DFT results

The reaction Ta(NMe2)5 → C10H29N5Ta* + H* (by C-H scission; Ta(NMe2)5 = pentakis(dimethylamido)tantalum) at a full inhibitor layer of aniline (bound by aniline → C6H6N* + ½ H2; 5.4 per nm²), less one molecule per cell, on pristine Cu(111) (supercell area 1.48 nm², p_gas = 10 Pa) was studied in transition-state theory on r²SCAN+rVV10 (remark: not checked against measurements; from a constrained structure, not a true saddle; the final products' energy is unknown; with estimated vibrations), where its log10(r_net / s⁻¹) per site at 150 °C, competing reactions neglected equals -36.3, its log10(r_net / s⁻¹) per site at 250 °C, competing reactions neglected equals -29.7 and its log10(r_net / s⁻¹) per site at 350 °C, competing reactions neglected equals -25.2.

The reaction Si-H* + Hf(OiPr)4 → Si-OiPr* + HfH(OiPr)3 (Hf(OiPr)4 = tetraisopropoxohafnium) on H-capped silicon (100)-(2×1) surface, one H on each atom of the dimers (cell footprint 2.36 nm²) was studied in ωB97M-V//r²SCAN+rVV10 (remark: r2SCAN+rVV10 missed its lab check on barriers), where its activation barrier from the adsorbed state equals 0.98 eV and its ΔETS (vs. separated reactants) equals 0.06 eV.

The reaction MoF6 → MoF5* + F* at a full inhibitor layer of butanethiol (bound by BuSH → C4H9S* + ½ H2; 6.1 per nm²), less one molecule per cell, on pristine W(110) (cell footprint 1.48 nm²) was studied in rev-vdW-DF2//r²SCAN+rVV10 (remark: not checked against measurements; an unconfirmed saddle; the inhibitors move aside, over an unknown barrier; the reference layer relaxed to a lower form), where its ΔETS (vs. separated reactants) equals -2.62 eV, its activation barrier from the adsorbed state equals -0.05 eV and its inhibitor-induced shift in transition-state energy (inhibited minus uninhibited surface, each at its best site) equals -0.01 eV.

MoCl5 adsorbed on a full inhibitor layer of aniline (bound by aniline → C6H6N* + ½ H2; 3.3 per nm²), less one molecule per cell, on bare Ru(10-10) (0.92 nm² cell) was studied in transition-state theory on rev-vdW-DF2//r²SCAN+rVV10 (remark: not checked against measurements; its electronic state is in doubt; r2SCAN+rVV10's magnetism here may be an artefact; with estimated vibrations), where its molecular desorption activation energy from the local Arrhenius slope at 400 °C equals 2.68 eV, its lg(k_des/s⁻¹), molecular desorption, T = 250 °C equals -7.1, its lg(k_des/s⁻¹), molecular desorption, T = 400 °C equals -1.3 and its lg(k_des/s⁻¹), molecular desorption, T = 550 °C equals 2.3.

Within transition-state theory on rev-vdW-DF2//r²SCAN+rVV10, the reaction Mo(cht)(CO)3 → Mo(cht)(CO)2* + CO* (Mo(cht)(CO)3 = tricarbonyl(cycloheptatriene)molybdenum) at a full inhibitor layer of 3-hexyne (bound by hexyne → C6H9* + ½ H2; 2.8 per nm²) on pristine (100) surface of TiN (supercell area 1.78 nm², p_gas = 10 Pa) (remark: not checked against measurements; from a constrained structure, not a true saddle; with estimated vibrations) is found to have a decadic logarithm of the rate coefficient in s⁻¹ for reaction out of the adsorbed state at 250 °C of -8.4.

Within HSE06-D3(BJ)//r²SCAN+rVV10, the reaction [C6H5O3P]H* + MoO2Cl2 → [C6H5O3P]MoO2Cl* + HCl at a full inhibitor layer of phenylphosphonic acid (bound by PhPO3H2 + OH* → PC6H6O3* + H2O; 3.4 per nm²), less one molecule per cell, on a-SiO2 with an OH site density of 4.1 sites/nm² (cell footprint 1.45 nm²) (remark: not checked against measurements; one patch of a glass that a learned potential made; the slab has a lower form) is found to have a ΔETS (vs. separated reactants) of -0.46 eV and an activation barrier from the adsorbed state of 1.08 eV.

The reaction HfCp(OMe)3 → Hf(C5H5)(OMe)2* + OMe* (HfCp(OMe)3 = (cyclopentadienyl)trimethoxohafnium) on bare cubic TaN(100), distorted (1.54 nm² cell) was studied in r²SCAN+rVV10 (remark: not checked against measurements; a structure isn't fully relaxed; the ideal slab's distortion is peculiar to this cell), where its adsorbed-product state energy with respect to the isolated reactants (with annealing of the surface) equals -3.70 eV.

MoO2Cl2 adsorbed on a full inhibitor layer of pinacolborane (bound by HBpin + H* → BC6H12O2* + H2; 2.7 per nm²) on a-Al2O3 with an OH site density of 7.2 sites/nm² (supercell area 1.11 nm², p_gas = 10 Pa) was studied in transition-state theory on optB88-vdW//r²SCAN+rVV10 (remark: not checked against measurements; one patch of a glass that a learned potential made; the slab has a lower form; with estimated vibrations), where its log10 of the equilibrium fractional coverage of the molecular (non-dissociated) precursor state at 400 °C, ignoring its reactions equals -7.6.

The reaction O-H* + Zr(NMe2)4 → O-Zr(NMe2)3* + HNMe2 (Zr(NMe2)4 = tetrakis(dimethylamido)zirconium) at a full inhibitor layer of acetylacetone (enol) (bound by Hacac + OH* → C5H7O2* + H2O; 3.0 per nm²) on hydroxylated monoclinic ZrO2(-111) with 4.5 bridging OH nm⁻² (cell footprint 1.33 nm²) was studied in HSE06-D3(BJ)//r²SCAN+rVV10 (remark: not checked against measurements; the inhibitors move aside, over an unknown barrier), where its ΔETS (vs. separated reactants) equals 2.13 eV, its activation barrier from the adsorbed state equals 2.83 eV, its inhibitor-induced shift in transition-state energy (inhibited minus uninhibited surface, each at its best site) equals 4.93 eV, its reaction energy to the adsorbed products, relative to the separated reactants equals 2.05 eV and its E(separated products) − E(separated reactants) equals 0.92 eV.

The reaction O-H* + Si2H6 → O-SiH3* + SiH4 on a-HfO2 with an OH site density of 6.7 sites/nm² (cell footprint 1.19 nm²) was studied in r²SCAN+rVV10 (remark: not checked against measurements; one patch of a glass that a learned potential made), where its reaction energy to the adsorbed products, relative to the separated reactants equals -1.50 eV, its E(separated products) − E(separated reactants) equals -1.08 eV and its by-product desorption energy equals 0.42 eV.

Within transition-state theory on ωB97M-V//r²SCAN+rVV10, HfCl4 adsorbed on a full inhibitor layer of pinacolborane (bound by HBpin + H* → BC6H12O2* + H2; 1.7 per nm²), less one molecule per cell, on a-Si3N4 with 4.3 NH2/nm² and 4.3 NH/nm² (cell footprint 1.16 nm²) (remark: not checked against measurements; one patch of a glass that a learned potential made; the slab has a lower form; with estimated vibrations) is found to have a molecular desorption activation energy from the local Arrhenius slope at 250 °C of 2.22 eV, a lg(k_des/s⁻¹), molecular desorption, T = 150 °C of -7.3, a lg(k_des/s⁻¹), molecular desorption, T = 250 °C of -2.2 and a lg(k_des/s⁻¹), molecular desorption, T = 350 °C of 1.2.

Within ωB97M-V//r²SCAN+rVV10, the reaction O-H* + Ru(tmm)(CO)3 → O-Ru(CO)3(tmm·H)* (Ru(tmm)(CO)3 = tricarbonyl(trimethylenemethane)ruthenium) on OH/H-terminated Si0.5Ge0.5(100) (Si-OH and Ge-H on every dimer, alternating from side to side along the row) (cell footprint 1.22 nm²) (remark: not checked against measurements; one random arrangement of the alloy) is found to have a reaction energy to the adsorbed products, relative to the separated reactants of -0.77 eV.

Within transition-state theory on rev-vdW-DF2//r²SCAN+rVV10, MoF6 adsorbed on a full inhibitor layer of (dimethylamino)trimethylsilane (bound by SiMe3(NMe2) → SiC5H14N* + ½ H2; 2.0 per nm²) on pristine Mo(110) (supercell area 1.54 nm², p_gas = 10 Pa) (remark: not checked against measurements; with estimated vibrations) is found to have a log10 of the equilibrium fractional coverage of the molecular (non-dissociated) precursor state at 400 °C, ignoring its reactions of 0.0.

Within transition-state theory on optB88-vdW//r²SCAN+rVV10, the reaction Ru(tmm)(CO)3 → C7H5O3Ru* + H* (by C-H scission; Ru(tmm)(CO)3 = tricarbonyl(trimethylenemethane)ruthenium) at a full inhibitor layer of (dimethylamino)trimethylsilane (bound by SiMe3(NMe2) → SiC5H14N* + ½ H2; 2.0 per nm²), less one molecule per cell, on pristine Rh(111) (supercell area 0.99 nm², p_gas = 10 Pa) (remark: not checked against measurements; its electronic state is in doubt; r2SCAN+rVV10's magnetism here may be an artefact; with estimated vibrations) is found to have a decadic logarithm of the reverse reaction rate constant, k in s⁻¹, at 250 °C of 7.1 and a log10 of the reactive sticking coefficient at 250 °C of 0.0.

Within transition-state theory on r²SCAN+rVV10, MoCl5 adsorbed on a full inhibitor layer of (dimethylamino)trimethylsilane (bound by SiMe3(NMe2) + H* → SiC3H9* + C2H7N; 2.3 per nm²) on rutile SnO2(110) bearing 4.7 on-top (terminal) OH and 4.7 bridging OH per square nanometre (supercell area 1.29 nm², p_gas = 10 Pa) (remark: not checked against measurements; sensitive to the slab's thickness; with estimated vibrations) is found to have a log10 of the equilibrium fractional coverage of the molecular (non-dissociated) precursor state at 400 °C, ignoring its reactions of -10.6.

Within r²SCAN+rVV10, the reaction Ru(EtCp)2 → C14H17Ru* + H* (by C-H scission, and then H2O leaves to the gas; Ru(EtCp)2 = bis(ethylcyclopentadienyl)ruthenium) at a full inhibitor layer of 3-hexyne (bound by hexyne + H* → C6H11*; 2.7 per nm²), less one molecule per cell, on amorphous MoO3 with 4.1 OH/nm² (model of the native oxide on Mo) (cell footprint 1.46 nm²) (remark: not checked against measurements; from a constrained structure, not a true saddle; one patch of a glass that a learned potential made) is found to have a ΔETS (vs. separated reactants) of 0.44 eV, an activation barrier from the adsorbed state of 1.24 eV and an inhibitor-induced shift in transition-state energy (inhibited minus uninhibited surface, each at its best site) of 0.38 eV.

H2 adsorbed on AlN(0001), with NH2 on three in four of the top Al atoms and NH3 on the rest, carrying the product of N-H* + Mo(NMe2)4 → N-Mo(NMe2)3* + HNMe2 (supercell area 1.00 nm², p_gas = 10 Pa) was studied in transition-state theory on rev-vdW-DF2//r²SCAN+rVV10 (remark: not checked against measurements; its electronic state is in doubt; the polar slab has an unscreened field; the precursor's own reaction is doubtful; the reference surface relaxed to a lower form), where its log10 of the equilibrium fractional coverage of the molecular (non-dissociated) precursor state at 250 °C, ignoring its reactions equals -7.1.

Within optB88-vdW//r²SCAN+rVV10, H2 adsorbed on disordered RuO2 layer on Ru(0001), with 3.8 OH per nm² (a model of ruthenium's native oxide), carrying the product of O-H* + MoO2Br2 → O-MoO2Br* + HBr (cell footprint 1.57 nm²) (remark: not checked against measurements; its electronic state is in doubt; one patch of a glass that a learned potential made) is found to have an energy of molecular adsorption, with negative values meaning bound of -0.12 eV.